Simulation summary

PET-OMAD-S (machine-learned potential) run on CuAu-ordered Al0.5In0.5As, +1.6% axial strain along [110] at fixed cross-section finished: strain energy per atom = 1.639 meV/atom, longitudinal stress in uniaxial tension (+) or compression (−) = 1.316 GPa
MACE-MPA-0 (machine-learned potential) run on Pb3Si5 in Pmm2, No. 25, -0.5% strain applied along the [100] axis finished: strain energy per atom = 0.085 meV/atom, longitudinal stress in uniaxial tension (+) or compression (−) = -0.205 GPa